1. BaSrSi$_{2}$N$_{4}$ (Cmc2$_{1}$): PBEsol Sr–neighbour distance averaged over the 6 closest atoms 2.786 angstrom